Simulation summary

TiMo₅PtAl (space group Pmm2, no. 25) by r2SCAN+D3(BJ)-ATM (remark: doubtful: the average over energy may be far from the value at the Fermi level itself, and can even change the other way) → density of states within about 0.4 eV of the Fermi energy 0.905 states/eV per atom
Pd₅CuSn₂ (space group Pbam, no. 55) by r2SCAN+SOC → density of states within about 0.4 eV of the Fermi energy 0.355 states/eV per atom
La₅Pd₂Ga (space group Fmmm, no. 69), neutral native Pd interstitial (Pdᵢ), supercell of 32 atoms by HISS → density of states within about 0.4 eV of the Fermi energy 0.753 states/eV per atom
Hf₇TiC₈ (space group C2/m, no. 12), Sc dopant on a Hf site (Sc_Hf) (site 4 of 4), 14.3% Sc substitution by optB86b-vdW → density of states within about 0.4 eV of the Fermi energy 0.207 states/eV per atom
gamma-Nb₄N₃, Zn dopant on a Nb site (Zn_Nb) (5-fold site), 1 of 20 replaced by r2SCAN → density of states within about 0.4 eV of the Fermi energy 0.380 states/eV per atom
gray tin (elemental tin) by AM05 → density of states within about 0.4 eV of the Fermi energy 0.087 states/eV per atom
Y₄AsSe₃ (space group I4/mmm, no. 139), N dopant on a Se site (N_Se) (site 1 of 2), 1 of 12 replaced by SOGGA11 → density of states within about 0.4 eV of the Fermi energy 0.386 states/eV per atom
TiHfCN (space group Pmm2, no. 25) by optB88-vdW → density of states within about 0.4 eV of the Fermi energy 0.290 states/eV per atom